Calculated properties

crystal & symmetry & system & functional & result \\
\hline
Zr$_3$Ba$_2$S$_8$ & C2/m & at 300 K & r2SCAN+rVV10 & κ$_L$ along a 2.1 W/m·K; lattice thermal conductivity κ$_l$ in the b direction 2.1 W/m·K; LTC along the c-axis 3.1 W/m·K \\
MnNiTeO$_6$ & P4$_2$nm & at 300 K & r2SCAN+U & lattice thermal conductivity 28 W/m·K; lattice thermal conductivity without isotope scattering 28 W/m·K; lattice thermal conductivity at a grain size of 100 nm 14 W/m·K; phonon thermal diffusivity 9.5 mm²/s; C$_V$/V 2.90 MJ/(m³ K); heat-capacity-weighted anharmonic linewidth (% of frequency) 0.71 \\
SrBaTe$_2$ & P4/mmm & at 600 K & r2SCAN+rVV10 & κ$_L$ along a 3.0 W/m·K; lattice thermal conductivity κ$_l$ in the b direction 3.0 W/m·K; LTC along the c-axis 2.7 W/m·K \\
VTiO$_4$ & C2/m & at 300 K & r2SCAN+U & lattice thermal conductivity 9.1 W/m·K; lattice thermal conductivity without isotope scattering 9.2 W/m·K; lattice thermal conductivity at a grain size of 100 nm 5.8 W/m·K; phonon thermal diffusivity 3.6 mm²/s; C$_V$/V 2.57 MJ/(m³ K); heat-capacity-weighted anharmonic linewidth (% of frequency) 2.1 \\
BaUO$_6$PF & P2$_1$/c & at 300 K & r²SCAN & κ$_L$ along a 1.0 W/m·K; lattice thermal conductivity κ$_l$ in the b direction 1.0 W/m·K; LTC along the c-axis 0.62 W/m·K \\
chalcopyrite MgGeAs$_2$ & - & at 600 K & r²SCAN & κ$_L$ along a 6.9 W/m·K; lattice thermal conductivity κ$_l$ in the b direction 6.9 W/m·K; LTC along the c-axis 7.7 W/m·K \\
Ba3ZnSb2O9 & P63/mmc & at 300 K & r²SCAN & lattice thermal conductivity 1.9 W/m·K; lattice thermal conductivity without isotope scattering 1.9 W/m·K; lattice thermal conductivity at a grain size of 100 nm 1.8 W/m·K; phonon thermal diffusivity 0.82 mm²/s; C$_V$/V 2.36 MJ/(m³ K); heat-capacity-weighted anharmonic linewidth (% of frequency) 3.3 \\
Sr$_3$Ge$_2$B$_6$O$_{16}$ & P$\bar{1}$ & at 300 K & r²SCAN & κ$_L$ along a 3.8 W/m·K; lattice thermal conductivity κ$_l$ in the b direction 2.4 W/m·K; LTC along the c-axis 4.1 W/m·K \\